The aluminum interstitial in molybdenum dinitride [P-6m2] was studied in r2SCAN, where its ΔV_rel(Al_i) equals 15.8 Å³ and its change in total magnetization of the cell upon insertion of one Al atom equals 0.00 μ_B.
Within r2SCAN, the aluminum interstitial in Hf2BBi [P6_3/mmc] is found to have a ΔV_rel(Al_i) of 19.7 Å³ and a change in total magnetization of the cell upon insertion of one Al atom of 0.00 μ_B.
Within r2SCAN+rVV10, the aluminum interstitial in AgIn3P2Te2 [P-4m2] (remark: with one In atom pushed out of its site) is found to have a ΔV_rel(Al_i) of 19.2 Å³.